First-principles data

With HSE06 hybrid DFT, we obtain for a nanosheet of ordered Cd₀.₅Mg₀.₂₅Zn₀.₂₅Cl₂ a calculated energy gap of 5.57 eV.